Calculated properties

Mo$_{2}$TaN$_{3}$ [P-6m2, no. 187], +2% strain applied along the [0001] axis; GGA-PBEsol; average strain perpendicular to the loading direction: -0.507 %
WHfC$_{2}$ [R-3m, no. 166], -1% strain applied along the [1-100] axis; GGA-PBE; average strain perpendicular to the loading direction: 0.242 %
TiSi2C3 [P3m1], +3% uniaxial strain along [0001]; GGA-PBE; average strain perpendicular to the loading direction: -0.497 %
VCaSrO$_{4}$ [I4mm, no. 107], -0.8% strain applied along the [001] axis; GGA-PBEsol; average strain perpendicular to the loading direction: 0.210 %
CdSnO3 [R32], +1.5% uniaxial strain along [1-100]; GGA-PBEsol; average strain perpendicular to the loading direction: -0.573 %
Ge3Si [P3m1], -2.4% uniaxial strain along [1-100]; GGA-PBEsol; average strain perpendicular to the loading direction: 0.519 %
Ni$_{3}$Co [R-3m, no. 166], -1% strain applied along the [0001] axis; GGA-PBEsol; average strain perpendicular to the loading direction: 0.218 %
ZrO2 [P42/nmc], -1% uniaxial strain along [110]; GGA-PBEsol; average strain perpendicular to the loading direction: 0.218 %
SnInAg$_{6}$ [P4/mmm, no. 123], +2% strain applied along the [001] axis; GGA-PBEsol; average strain perpendicular to the loading direction: -0.872 %
ordered Ta$_{0.625}$Nb$_{0.375}$C [R3m, no. 160], +0.75% strain applied along the [0001] axis; GGA-PBE; average strain perpendicular to the loading direction: -0.195 %
Y2NP [R-3m], +0.8% uniaxial strain along [1-100]; GGA-PBEsol; average strain perpendicular to the loading direction: -0.217 %
Zn$_{2}$SnMgO$_{4}$ [P-42m, no. 111], +1.6% strain applied along the [001] axis; GGA-PBE; average strain perpendicular to the loading direction: -0.621 %
Ga5AlPAs5 [P3m1], +0.5% uniaxial strain along [1-100]; GGA-PBE; average strain perpendicular to the loading direction: -0.104 %
ReMoS$_{2}$Te$_{2}$ [P3m1, no. 156], +0.8% strain applied along the [0001] axis; PBE+D3(BJ); average strain perpendicular to the loading direction: -0.095 %
TaVC$_{2}$ [R-3m, no. 166], +2.25% strain applied along the [0001] axis; GGA-PBE; average strain perpendicular to the loading direction: -0.500 %
ordered Ta$_{0.5}$Nb$_{0.5}$N [P3m1, no. 156], +2% strain applied along the [11-20] axis; GGA-PBEsol; average strain perpendicular to the loading direction: -0.479 %
CuPt-ordered GaP$_{0.5}$As$_{0.5}$, +1.6% strain applied along the [0001] axis; GGA-PBE; average strain perpendicular to the loading direction: -0.260 %
ordered W$_{0.25}$Mo$_{0.75}$SSe [P3m1, no. 156], -1.5% strain applied along the [11-20] axis; PBE+D3(BJ); average strain perpendicular to the loading direction: 0.259 %
AlTiO₃ [R3c, #161], +1% [1-100] uniaxial strain; GGA-PBEsol; average strain perpendicular to the loading direction: -0.338 %
ordered Ge$_{0.625}$Si$_{0.375}$ [P3m1, no. 156], +1.2% strain applied along the [1-100] axis; GGA-PBEsol; average strain perpendicular to the loading direction: -0.227 %
AlGaNAs [P3m1, no. 156], -1.5% strain applied along the [0001] axis; GGA-PBE; average strain perpendicular to the loading direction: 0.358 %
Hf$_{3}$S$_{3}$Te$_{2}$Se [P31m, no. 157], -1% strain applied along the [11-20] axis; PBE+D3(BJ); average strain perpendicular to the loading direction: 0.180 %
MgZn3O4 [P-4m2], +3% uniaxial strain along [110]; GGA-PBEsol; average strain perpendicular to the loading direction: -1.289 %
AgCo [R-3m, no. 166], +2.25% strain applied along the [0001] axis; GGA-PBEsol; average strain perpendicular to the loading direction: -0.468 %